Simulation summary

Calculations on an unsupported (001) nanosheet comprising 6 cationic layers of orthorhombic Pca21-HfO₂ (polar axis c, 1×2 cell, with 2 × (OH⁻ added on the positive face and H⁺ added on the negative face), doped with 1 Al for Hf and 1 F for O per 52 Å² cell, dopants in the middle layers) with r2SCAN+rVV10 (remark: not checked against measurements) yield a shortest aluminum–fluorine distance of 1.95 angstrom and an average change in bond vectors far from the dopants of 0.03 angstrom.